| Compound | System | Theory | Remark | Quadrupole coupling C_Q of ¹⁷O [MHz] | Field-gradient asymmetry η |
|---|---|---|---|---|---|
| amorphous InGaZnO4 with a low mass density of 5.24 g cm⁻³ | O atom (bonded to 3 In and 1 Zn at 1.99 to 2.40 Å), defect-free, melt-quenched sample 7 | r²SCAN | such values missed their lab check; a learned potential made the glass; the sign means little, as η is near 1 | 3.28 | 0.99 |